Simulation summary

Formula; Symmetry; Case; Theory; Remark; Result
TiVN2; C2/m; +1.5% uniaxial strain along [001], other dimensions held; PBEsol; -; "electronic density of states near the Fermi level (within about 0.2 eV) 0.383 states/eV per atom; strain-induced change in total energy 2.941 meV per atom; uniaxial stress σ (positive in tension) 7.295 GPa"
C10H12N4O5S; P1; -; TASK; doubtful; direction-averaged hole mass m_h (harmonic mean) 5.229 m_e
MnBO3; R-3c, No. 167; -; HSE06; -; magnetic moment 0.80 μB per atom
RbKHgSb; P-6m2; -; LDA; doubtful: it includes the strain energy of another functional's geometry; ΔE_f -0.28 eV per atom